Computed values

TlCs2As (Amm2), (010) slab, film thickness 5.6 Å by r²SCAN -> surface energy 0.2 J/m2